| compound | space group | system | theory | remark | result |
|---|---|---|---|---|---|
| bixbyite-structure In2O3(111) surface hydroxylated with 3.4 bridge-bonded OH per nm² | - | reaction O-H* + InBr3 → O-InBr2* + HBr (first ligand exchange), 1.78 nm² cell | r2SCAN+rVV10 | - | d_In-O (new bond, final state) 2.12 angstrom |
| zinc-blende gallium arsenide | - | As-on-Ga antisite defect neighboring Be incorporated on the Ga sublattice, charge 0, Cs symmetry, local vibrational mode: the 2nd highest of 3 | HSE06 at r2SCAN's lattice | - | harmonic mode frequency ω (64-site supercell, Brillouin zone sampled at one point) 488 cm-1 |
| c-silicon | - | substitutional Al neighboring the C interstitial, net spin 0 μB at charge +1 and 1 μB at charge 0, in a metastable form at charge +1 | HISS | the same atoms are lower as another defect; one charge would lose its carrier to a band; this method missed its lab check | (+/0) CTL above the VBM -0.10 eV; (+/0) CTL below the CBM 1.53 eV |
| [CeF3(OH)(H2O)3] (solvent: water) | - | pentagonal bipyramidal, singlet | ωB97M-V/SMD//B3LYP-D4 with no outer waters | - | Ce partial atomic charge (IAO) 1.36 e; average IAO charge per F ligand -0.51 e; IAO charge on the hydroxide ligand -0.34 e; average intrinsic atomic orbital (IAO) charge per coordinated water molecule 0.17 e; maximum hydrogen IAO charge 0.430 e |
| hexagonal titanium | P63/mmc, #194 | unsupported 0.76-nm-thick nanosheet with (10-10) faces, made, 6 atomic layers, both faces Ti-terminated and cut 0.85 Å above the next layer | DFT (r2SCAN) | this method missed its lab check on elements' work functions; the relaxation wasn't fully converged; magnetic here, unlike the bulk, perhaps spuriously | workfunction ϕ 4.14 eV |
| the reaction HCOOH* → CHOH* + O* on Ir(211) precovered with 1.6 acac per nm² | - | 1.82 nm² cell, acac: acetylacetonate | r2SCAN+rVV10//rev-vdW-DF2 | the same calculation in rev-vdW-DF2 missed its lab check on clean surfaces' barriers; the layer has a lower arrangement that the search missed; counts from the reactant's rearranged layer; the top may be too high, as its layer is in a higher form than the reactant's; the search may have missed a lower arrangement of the layer; any barrier to entering the layer is left out | apparent activation energy relative to the gas-phase reactant -0.42 eV |
| polar orthorhombic (Pca21) Hf0.5Zr0.5O2 | - | (101) film at +2% biaxial strain, one quasi-random Hf16Zr16O64 cell, uniform polarization reversal through the tetragonal structure | DFT (r2SCAN) | not checked against measurements; the tetragonal structure is distorted | barrier height for polarization switching 42.0 meV per formula unit; Ps along c (ΔP/2) 45.7 μC/cm2 |
| α-quartz germanium dioxide | P3121, #152 | Al incorporated on the Ge sublattice neighboring the H interstitial, charge +1, spin 1/2, about C1 symmetry, nucleus: Al with 4 O at 1.69 to 1.82 Å, part of the defect, 1.82 Å from the atom with the most spin | PBEsol on HSE06 geometries | HSE06, which gave the structure, may spread the hole too far | e²qQ/h of ²⁷Al -13.8 MHz; Voronoi spin population of the atom -0.010 electrons |
| bare Si0.5Ge0.5(100), with buckled dimers (p(2×2)) | - | one impact of a neutral 15 eV Ar atom, incident along the normal, aimed at a point 0.1 Å from the highest atom, which is Ge, on a line that passes 0.09 Å from Ge at the top and 1.84 Å from Ge 1.7 Å below the top, slab at 0 K | r2SCAN molecular dynamics | not checked against measurements; the slab is thin for this impact; not converged with the k-mesh; one trajectory, not a mean | number of ruptured slab bonds left unhealed between the remaining atoms after relaxation 6; number of bonds created between the surviving slab atoms after relaxation 12 |
| In-Ga-O in the amorphous phase (In:Ga at. ratio 1:2) | - | Ga atom (with a share of the trapped electrons; neighbours O at 1.86, 2.02 and 2.02 Å; nearest metal In at 2.64 Å; 4.79 Å from the defect) at interstitial H (charge -1; as a hydroxyl; nearest metals Ga at 2.4 Å, Ga at 2.5 Å, Ga at 2.8 Å, In at 2.9 Å and In at 3.2 Å) | HSE06 on r2SCAN geometries | such values missed their lab check; a learned potential made the glass; metals trap two of the electrons, and in HSE06 such forms are almost never as stable as charge +1; includes a lasting rearrangement of the glass | ⁷¹Ga C_Q -38.4 MHz; asymmetry parameter of the nuclear quadrupole interaction 0.08 |
| C | Fd-3m | B on C's site next to Si on C's site, charge 0, spin 1/2, about C3v symmetry, nucleus: C with 3 C at 1.52 to 1.53 Å and 1 Si at 1.73 Å, 2.9 Å from the atom with the most spin, mean of 3 alike | PBEsol on HSE06 geometries | - | isotropic HFCC for ¹³C 4.09 MHz; ¹³C anisotropic hyperfine parameter b (A∥ = a + 2b) 3.21 MHz; Voronoi spin population of the atom 0.022 electrons |
| zinc-blende cadmium sulfide | F-43m, #216 | Pd incorporated on the Cd sublattice | DD-RSH-CAM | - | nearest-neighbor Pd-S distance (charge state +2) 2.22 angstrom; magnitude of the Pd displacement from its lattice site for defect charge +2 1.25 angstrom; nearest-neighbor Pd-S distance (charge state +1) 2.40 angstrom; magnitude of the Pd displacement from its lattice site for defect charge +1 0.02 angstrom; nearest-neighbor Pd-S distance (charge state 0) 2.45 angstrom; magnitude of the Pd displacement from its lattice site for defect charge 0 0.17 angstrom |
| hexagonal niobium diboride | P6/mmm, #191 | W diffusion via vacancies, on Nb's site, paired with a vacancy of Nb | optB86b-vdW on r2SCAN geometries | not checked against measurements; activation energies built on it missed their lab check | Em in the (001) plane 5.66 eV; upper-bound activation energy for migration in three dimensions 8.28 eV; energy of the highest solute–vacancy exchange transition state above the lowest-energy solute–vacancy pair 5.41 eV |
| CuAu-type InGaAs2 | - | Pd incorporated on the Ga sublattice, net spin 1 μB at charge 0 and 0 μB at charge -1 | HISS | such values missed their lab check | free-to-bound emission linewidth at 0 K (electron capture in charge state 0) 0.09 eV; PL FWHM (0 K, hole capture, initial charge -1) 0.10 eV |
| extra Be atom in OSG (SiCOH) in which one quarter of the bridges are CH2 | - | charge +1, Fermi level at mid-gap, mean over cells' lowest sites | DFT (r2SCAN) | not checked against measurements; the glass is a bond-switching model | heat of solution relative to bulk Be 2.07 eV; dissolution energy with respect to a free Be atom -1.73 eV |
| PtSSe (Se-Pt-S upward) on HfS2, AbC BaC stacked heterobilayer | - | sites lettered from the bottom, anions in capitals, strained to a common lattice | HSE06-D3(BJ) on r2SCAN+rVV10 geometries | not checked against measurements; sensitive to the layer spacing, which this method didn't relax | energy referenced to the AbC AcB stacking order 20.23 meV per unit cell |
| amorphous indium gallium zinc oxide with an atomic ratio of In:Ga:Zn = 4:1:1 | - | In atom (neighbours O at 2.02, 2.04, 2.16 and 2.38 Å; H at 1.78 Å; nearest metal Zn at 3.11 Å; 1.78 Å from the defect) at an O vacancy holding two H (charge 0; as two H on metals; the missing O was bonded to 3 In; nearest metals In at 2.1 Å, In at 2.2 Å, In at 2.2 Å, In at 3.0 Å and In at 3.4 Å) | DFT (r2SCAN) | such values missed their lab check, which had only other elements; a learned potential made the glass | ¹¹⁵In quadrupole coupling C_Q (eQV_zz/h) -268 MHz; asymmetry parameter of the nuclear quadrupole interaction 0.81 |
| rutile tin dioxide | - | Cr incorporated on the Sn sublattice, neutral, 2 unpaired electrons, 1e20 defects/cm³ | PBEsol (partly with r2SCAN force constants) + T-matrix and Boltzmann transport | the same calculation in r2SCAN missed its lab check; leaves out scattering by the defect's spin or reorientation; sensitive to a small gap between the defect's levels | average inverse relaxation time for phonon-defect scattering at 1.5 THz (mass term only) 0.28 ns⁻¹; average inverse relaxation time for phonon-defect scattering at 2 THz (mass term only) 0.99 ns⁻¹; average inverse relaxation time for phonon-defect scattering at 3 THz (mass term only) 7.4 ns⁻¹; average inverse relaxation time for phonon-defect scattering at 4 THz (mass term only) 29 ns⁻¹; average inverse relaxation time for phonon-defect scattering at 6 THz (mass term only) 33 ns⁻¹; average inverse relaxation time for phonon-defect scattering at 8 THz (mass term only) 59 ns⁻¹ |
| (101)-oriented alpha-cristobalite SiO2 with 4.9 Q3 Si-OH surface sites per nm² | - | band of the symmetric N-C stretch of CH3 bonded to N (the lower in wavenumber of 2 such; one mode per cell) at the reacting site after the step Hf-O-H* + SiH(NMe2)3 → Hf-O-SiH(NMe2)2* + HNMe2 (earlier: HfCl4 binds at O-H and loses Cl as HCl, then H2O replaces the grafted group's Cl with OH, releasing HCl (three times)), 1.6 nm² cell | r2SCAN+rVV10 | the product may have lower forms | mean length of the bonds involved in the stretch 1.474 angstrom; Cartesian force constant of the bonded pair projected onto the bond axis 18.1 eV/Å²; relative contribution of the named vibration to the band 53 % |
| gas-phase dissociative ionization e⁻ + WO2Et2 → W(O)Et2⁺ (rearranged) + O + 2 e⁻ | - | - | CCSD(T)//ωB97X-D3(BJ) | not checked against measurements | thermodynamic threshold energy at 0 K 14.18 eV |
| ZnO:Be (8.33 cat%), layered hexagonal structure with the layers fixed flat | - | clamped to the wurtzite phase's (0001) plane at +2% biaxial strain, one quasi-random Zn44Be4O48 cell | DFT (LDA) | not checked against measurements | unit-cell parameter a 3.204 angstrom; c 4.706 angstrom |
| tetragonal iridium oxide | P42/mnm, #136 | diffusion of interstitial B | r2SCAN+rVV10 on rescaled r2SCAN geometries | not checked against measurements | migration energy for three-dimensional diffusion excluding zero-point energy 2.99 eV; migration energy Em for three-dimensional diffusion including r2SCAN ZPE 2.96 eV |
| β-ZrF4 (100) facet | - | ligand transfer F* + Zn(CH3)2 → CH3* + ZnF(CH3), which hands CH3 to a top Zr atom (originally bonded to 6 F), 1.54 nm² cell | r2SCAN+rVV10 | not checked against measurements | pre-reaction adsorption energy, negative for a bound state -0.66 eV; reaction energy from the separated reactants to the separated products 1.24 eV; reaction energy before product desorption, relative to the separated reactants -0.72 eV; product desorption energy 1.96 eV |
| atomic Al adsorbed on Al/Cu-terminated θ-CuAl2(101) | - | - | optB88-vdW//rev-vdW-DF2 | the same calculation in rev-vdW-DF2 missed its lab check | ΔEf (reference: Al(s)) 0.02 eV |